{"formula": "(101) surface of α-cristobalite SiO2 with a single-silanol density of 4.9 nm⁻²", "case": "C atom (in C6H15HfO3; bonded to H, O and 2 C; one of 2 alike) of the adsorbed product of the step O-Hf(OiPr)3* + H2O → O-Hf(OH)(OiPr)2* + iPrOH (earlier: Hf(OiPr)4 monomer binds at O-H and loses OiPr as iPrOH), areal coverage of 0.61 per square nanometer", "xc": "r2SCAN+rVV10", "remark": "the product may have lower forms", "bond length C-H [Å]": 1.10, "bond length C-O [Å]": 1.42, "bond length C-C [Å]": 1.52, "height above the adsorbate-free surface's top heavy atom [Å]": 3.0}